{"compound": "Ni3Co3FeHf2", "space_group": "P1, No. 1", "method": "OFR2", "remark": "doubtful: it includes the strain energy of another functional's geometry", "ΔE_mix vs. C2/m Hf2FeCo6 and C2/m Hf2FeNi6 [meV per atom]": 15.34}